a 4-layer stack of BN in Ab Ca Ab Bc stacking (stacking written from the bottom layer up, anion sites capitalized) was studied in LDA (remark: not checked against measurements), where its vdW gap d_vdW between layers 1 and 2 from the bottom (atomic plane to atomic plane) equals 3.225 angstrom, its vdW gap d_vdW between layers 2 and 3 from the bottom (atomic plane to atomic plane) equals 3.230 angstrom and its vdW gap d_vdW between layers 3 and 4 from the bottom (atomic plane to atomic plane) equals 3.229 angstrom. The reaction Mo(CO)6 → Mo(CO)5* + CO* at a full inhibitor layer of butanal (bound by butanal → C4H7O* + ½ H2; 5.9 per nm²) on pristine Mo(110) (supercell area 1.54 nm², p_gas = 10 Pa) was studied in transition-state theory on r2SCAN+rVV10 (remark: not checked against measurements; from a constrained structure, not a true saddle; the final products' energy is unknown; with estimated vibrations), where its log10 of the net rate per site in s⁻¹ at 150 °C, for this reaction in the absence of competing ones equals -54.4, its log10 of the net rate per site in s⁻¹ at 250 °C, for this reaction in the absence of competing ones equals -44.7 and its log10 of the net rate per site in s⁻¹ at 350 °C, for this reaction in the absence of competing ones equals -38.1.